Nb₂Sn₃S₁₀ (C2/m, no. 12), ultrathin sheet, 2-layer stack
functional: HISS
calculated direct gap E_g,dir: 0.677 eV

(100) RbK₂H₂F surface (I4/mmm, no. 139), film 7.9 angstroms in thickness
functional: SevenNet-0 (machine-learned potential)
surface formation energy: 0.34 J/m^2

CaFeNiSi2 (I-4m2), (100) surface, 5.8 Å film
functional: DFT-PBEsol
net magnetic moment μ: 0.23 Bohr magnetons per atom

CoTeI (P21/m)
functional: DFT (LDA)
remark: doubtful: the gap is so narrow that the bands may be inverted
electron band mass: 0.39 m₀